DFT results

r2SCAN meta-GGA gives W at the Σ7 (321)/[-111] symmetric tilt GB in bcc Mo (one segregated atom for every 0.93 nm² of boundary) (remark: not checked against measurements) a surface segregation energy from a substitutional site in bulk Mo, solute at its most stable site on either fracture surface (negative if bound) of 0.01 eV.